{"formula": "(110) C4 Hf2 Nb1 Ta1 surface", "sg": "P4/mmm, #123", "case": "film thickness 11.4 Å", "xc": "PET-MAD-S 1.6 (machine-learned potential)", "surface energy per unit area [J m-2]": 1.6}
{"formula": "full-Heusler LiIrGa2", "xc": "r2SCAN", "near-Fermi-level density of states (DOS, window half-width ≈ 0.4 eV) [states/eV per atom]": 0.369}
{"formula": "Cs1 I6 Pt1 Rb1", "sg": "F-43m, #216", "xc": "BLYP", "remark": "doubtful", "orientationally averaged effective hole mass (harmonic average) [m_0]": 0.963}
{"formula": "Al1 La1 O8 Ta2", "sg": "C2, #5", "case": "V_Ta⁰ center (6-fold site), calculated in a cell of 36 atoms", "xc": "r2SCAN", "average displacement of first-nearest-neighbor atoms away from the defect site [Å]": 0.664, "maximum change in position of a host atom [Å]": 1.614}
{"formula": "N1 P1 Ti2", "sg": "R-3m, #166", "xc": "PBE", "remark": "without LO-TO splitting", "maximum zone-center phonon frequency (no LO-TO splitting) [cm-1]": 508}
{"formula": "Sn2Ge5Si", "sg": "R3m", "case": "Bi substituting for Sn (next to 4 Ge), 25% Bi", "xc": "r2SCAN", "near-Fermi-level density of states (DOS, window half-width ≈ 0.4 eV) [states/eV per atom]": 0.203}
{"formula": "α-ZrNI", "xc": "r2SCAN+rVV10", "orientationally averaged effective hole mass (harmonic average) [m_0]": 0.403}
{"formula": "Cd1 Mg2 O4 Zn1", "sg": "Amm2, #38", "xc": "PBE", "ε_s": 8}
{"formula": "Mo1 Se1 Te1", "case": "two-dimensional structure", "xc": "LDA", "remark": "doubtful", "E_vac − E_CBM [eV]": 4.2}
{"formula": "MgCd2S2Se", "sg": "P3m1", "case": "(11-20) surface, 8.4 Å film", "xc": "PET-OMat-S (machine-learned potential)", "surface energy per unit area [J m-2]": 0.4}
{"formula": "Ag3 Al1 Cu3 Sn1", "sg": "Pm, #6", "case": "Zn_Cu center (site 1 of 3), substitution level 1/12", "xc": "PBE", "length of lattice vector a [Å]": 4.840, "b [Å]": 4.449, "c-axis lattice parameter [Å]": 6.016, "mean dopant-site bond length (CN = 12) [Å]": 2.898, "relative change in volume per atom [%]": 0.762}
{"formula": "RuGa3", "sg": "P42/mnm", "case": "(100) surface, 16.0 Å film", "xc": "PET-OMat-S (machine-learned potential)", "surface energy per unit area [J m-2]": 1.8}
{"formula": "Sc2Ge4InGaTe10", "sg": "P3m1", "xc": "rVV10", "near-Fermi-level density of states (DOS, window half-width ≈ 0.4 eV) [states/eV per atom]": 0.355}
{"formula": "H4 Li1 Na3", "sg": "Pm-3m, #221", "xc": "B3LYP", "calculated band gap E_g [eV]": 5.3}
{"formula": "Ag1 Cl1", "case": "(001)-oriented film, thickness ≈ 11 Å", "xc": "PBEsol", "E_vac − E_CBM [eV]": 4.5}
{"formula": "In4BrCl3", "case": "sheet", "xc": "PBEsol", "ionization potential [eV]": 5.0}
{"formula": "C1 Cr1 Mo1 N1", "sg": "P-6m2, #187", "xc": "PET-OMat-S (machine-learned potential)", "B_0 [GPa]": 344}
{"formula": "Bi1 Sb3 Te6", "sg": "Cm, #8", "xc": "rev-vdW-DF2", "mean atomic volume [A^3/atom]": 33}
{"formula": "Cr3 Mo1 O8", "sg": "Pm, #6", "case": "N_O center (site 1 of 8), 6.25% N doping", "xc": "optB88-vdW", "remark": "doubtful: the cells may differ in a second way, such as a distortion that only some of them made, so their differences needn't come from the stated change", "near-Fermi-level density of states (DOS, window half-width ≈ 0.4 eV) [states/eV per atom]": 0.297, "spin polarisation of the electronic states near the Fermi level [%]": 77.81, "cell spin magnetic moment [μB]": 13.04, "maximum site-projected spin moment [μB]": 2.340}
{"formula": "wurtzite AlP", "sg": "P63mc", "case": "(11-20) surface, 7.8 Å film", "xc": "rSCAN", "remark": "doubtful: it includes the strain energy of another functional's geometry", "surface energy per unit area [J m-2]": 0.9}
{"formula": "Ba1 O6 Ta3", "sg": "Cm, #8", "case": "V_O⁰ center, calculated in a cell of 30 atoms", "xc": "PBEsol", "near-Fermi-level density of states (DOS, window half-width ≈ 0.4 eV) [states/eV per atom]": 0.386}
{"formula": "(100) Cl3 I2 Na5 surface", "sg": "C2/m, #12", "case": "film thickness 6.1 Å", "xc": "HSE06@PBE", "ionization potential [eV]": 6.4}
{"formula": "Ag1 Cu1 Mg2 Ni2 Y4", "sg": "Amm2, #38", "xc": "LDA", "mean atomic volume [A^3/atom]": 20}
{"formula": "Hf1 Nb1 O8 Ti1 Zr1", "sg": "I-4, #82", "xc": "MACE-MPA-0 (machine-learned potential)", "formation energy from the elements [eV/atom]": -3.2}